First-principles data

With r2SCAN+D3(BJ), we obtain for a neutral P monovacancy (V_P) in orthorhombic GaAl3N3P (Amm2) (64 atoms/cell) a net spin moment of the cell of 1 μB and a largest spin moment on one atom of 0.042 μB.
With r2SCAN+D3(BJ)-ATM, we obtain for a substitutional As impurity at the Si site (As_Si) in sillimanite (Al2SiO5) (substituted fraction x = 1/4) a net spin moment of the cell of 1 μB and a largest spin moment on one atom of 0.211 μB.